Calculated properties

Calculations on CdZn6S7 (space group R3m) (applied [11-20]–[0001] shear of +3.6%) with PBEsol yield a calculated bandgap energy of 1.55 eV.